Simulation summary

compound; space group; case; theory; result
AuPdHf; C2/m, No. 12; -; DFT-r2SCAN; "principal component of the electric field gradient at the gold site -18.6 ×10²¹ V/m²; Au quadrupolar asymmetry parameter ηQ 0.21"
CaV2O6; C2/m; on the r2SCAN structure; G0W0@r2SCAN; calculated band gap Eg 4.88 eV
AuPdRhLa; Pmmm, No. 47; 197Au nuclear gamma resonance (NGR) spectrum; DFT-r2SCAN; "gold quadrupole splitting Δ -2.23 mm/s; principal component of the electric field gradient at the gold site -20.9 ×10²¹ V/m²; Au quadrupolar asymmetry parameter ηQ 0.13"
ordered Bi2Te2.5Se0.5; C2/m, No. 12; mobile holes (h⁺); HSE06 + spin-orbit coupling; 900 K Seebeck coefficient when doped to 1e+21 carriers per cubic centimeter 29 uV/K
cubic VPbO3; -; -; DFT-r2SCAN; TC 328 K
BaCaCuAl; R3m; -; r2SCAN+rVV10; "principal component of the electric field gradient at the calcium site 0.80 ×10²¹ V/m²; Ca quadrupolar asymmetry parameter ηQ 0.00"
FeOF; P2_1/c, No. 14; -; DFT-r2SCAN; slowest magnon speed 23 km/s
AuCs3S; Pnma, No. 62; 197Au nuclear gamma resonance (NGR) spectrum; r2SCAN+rVV10; "gold quadrupole splitting Δ 0.42 mm/s; principal component of the electric field gradient at the gold site 3.72 ×10²¹ V/m²; Au quadrupolar asymmetry parameter ηQ 0.68"
IrMgLa4; F-43m, No. 216; 193Ir nuclear gamma resonance (NGR) spectrum; DFT-r2SCAN; "iridium quadrupole splitting Δ 4.31 mm/s; principal component of the electric field gradient at the iridium site 27.9 ×10²¹ V/m²; Ir quadrupolar asymmetry parameter ηQ 0.00"
ZnRhBa2; P6_3/mmc, No. 194; -; r2SCAN+rVV10; "N(EF) 0.61 per eV per atom; unenhanced Sommerfeld coefficient γ 5.76 mJ/(mol K²)"
RhInBa2O6; Fm-3m, No. 225; -; DFT-r2SCAN; "spin-wave stiffness 315 meV Å²; micromagnetic exchange constant 1.8 pJ/m"
Ti6O11(OH)2; C2/m; -; DFT-r2SCAN; "Ti rms displacement from equilibrium along a, ⟨u_a²⟩^(1/2), at 298 K 0.076 angstrom; rms vibrational amplitude of Ti in the b direction at 298 K 0.066 angstrom; rms displacement of Ti along c at 298 K 0.070 angstrom; O rms displacement from equilibrium along a, ⟨u_a²⟩^(1/2), at 298 K 0.089 angstrom; rms vibrational amplitude of O in the b direction at 298 K 0.094 angstrom; rms displacement of O along c at 298 K 0.085 angstrom"
rhombohedral LaAlO3; R-3c; Ca on La's site; PBE0; "(+/0) thermodynamic transition level above the valence band edge 0.49 eV; (0/-) thermodynamic transition level above the valence band edge 0.63 eV"
Ir2FeMo; I4/mmm, No. 139; 193Ir nuclear gamma resonance (NGR) spectrum; DFT-r2SCAN; "iridium quadrupole splitting Δ 0.69 mm/s; principal component of the electric field gradient at the iridium site 4.47 ×10²¹ V/m²; Ir quadrupolar asymmetry parameter ηQ 0.00"
BiHgAs; R3m, No. 160; -; r2SCAN+rVV10; "principal component of the electric field gradient at the mercury site -5.58 ×10²¹ V/m²; Hg quadrupolar asymmetry parameter ηQ 0.00; Hg quadrupolar coupling constant CQ (absolute value) 52.2 MHz; frequency of the uppermost Hg NQR line 26.1 MHz"
NiPd6Cu2; Fmmm; -; DFT-r2SCAN; "principal component of the electric field gradient at the nickel site 2.76 ×10²¹ V/m²; Ni quadrupolar asymmetry parameter ηQ 0.85; Ni quadrupolar coupling constant CQ (absolute value) 10.8 MHz; frequency of the uppermost Ni NQR line 6.03 MHz; principal component of the electric field gradient at the copper site -0.83 ×10²¹ V/m²; Cu quadrupolar asymmetry parameter ηQ 0.51"
Ba3Pt7B2; R-3m; -; DFT-r2SCAN; "principal component of the electric field gradient at the boron site -0.09 ×10²¹ V/m²; B quadrupolar coupling constant CQ (absolute value) 0.085 MHz; frequency of the uppermost B NQR line 0.042 MHz"
garnet-type Y2Sr3Ge3O12; -; temperature: 300 K; DFT-r2SCAN; "frequency at which the normalised accumulated lattice thermal conductivity reaches 50% 44 1/cm; frequency at which the normalised accumulated lattice thermal conductivity reaches 90% 144 1/cm"
Sn2CuNi9; P4/mmm, No. 123; -; r2SCAN + spin-orbit coupling; "mL(Sn) with spins along the c direction 0.002 μB; orbital magnetic moment of tin with spins along the a axis 0.001 μB"
GaAuAg2; P4/mmm, No. 123; -; DFT-r2SCAN; "principal component of the electric field gradient at the gold site -10.6 ×10²¹ V/m²; Au quadrupolar asymmetry parameter ηQ 0.00; Au quadrupolar coupling constant CQ (absolute value) 141 MHz; frequency of the uppermost Au NQR line 70.4 MHz"
MnMgY2C; P4/mmm, No. 123; -; r2SCAN + spin-orbit coupling; "mL(Mn) with spins along the c direction 0.004 μB; orbital magnetic moment of manganese with spins along the a axis 0.004 μB"
Ga3MnMg2; Cmcm, No. 63; -; r2SCAN + spin-orbit coupling; "orbital magnetic moment of manganese with spins along the b axis 0.014 μB; orbital magnetic moment of manganese with spins along the a axis 0.016 μB"
In2MgSe4; R-3m, No. 166; -; HSE06 + spin-orbit coupling; "undoped a-axis Seebeck coefficient at 600 K -792 uV/K; thermopower S (undoped, c direction, 600 K) -1022 uV/K"
Pd3Ni; Pmm2, No. 25; -; DFT-r2SCAN; "average Ni Bader charge 0.37 e; average Pd Bader charge -0.12 e"